1. In₆PAs₃Sb₂ in P3m1, mercury replacing indium (site 1 of 6), 16.7% Hg: DFT-PBE DOS near E_F (about ±0.4 eV) 0.502 states/eV per atom